Simulation summary

With r²SCAN, we obtain for monoclinic Zn2Ni4Ca3 in C2/m a lightness in the CIE L*a*b* color space of 79, a CIELAB a* (+ red, − green) of 0.00, a CIE b* of 1 and a CIELAB chroma C* of 2.

Calculations on hexagonal InNb4C3 in P63/mmc with r²SCAN yield a lightness in the CIE L*a*b* color space of 81, a CIELAB a* (+ red, − green) of -1, a CIE b* of 2 and a CIELAB chroma C* of 2.

With r²SCAN, we obtain for hexagonal Ga2Au2ZrCa in P-6m2 a lightness in the CIE L*a*b* color space of 75, a CIELAB a* (+ red, − green) of 0.00, a CIE b* of -2 and a CIELAB chroma C* of 2.

Calculations on rhombohedral Sn5Ni5NbTi4 in R3m with r²SCAN yield a lightness in the CIE L*a*b* color space of 79, a CIELAB a* (+ red, − green) of -1, a CIE b* of 4 and a CIELAB chroma C* of 4.